{"compound": "trigonal Ta2VO6(11-20) surface", "space_group": "No. 162", "system": "7.7 Å film", "method": "TASK", "largest spin moment on one atom [μB]": 2.378}
{"compound": "zircon-type GdVO4", "system": "lutetium incorporated on the gadolinium sublattice, 1 in 6", "method": "r²SCAN", "net spin moment of the cell [μB]": 35, "largest spin moment on one atom [μB]": 6.751}
{"compound": "Au3In3Sn2", "system": "(110) surface slab, about 10 Å thick ({110} on the underlying tetragonal axes)", "method": "r²SCAN", "work function [eV]": 4.39}
{"compound": "orthorhombic Y3SbO7", "space_group": "No. 63", "system": "hafnium incorporated on the yttrium sublattice (8-fold site), 1 in 12", "method": "PBEsol", "largest spin moment on one atom [μB]": 0.166}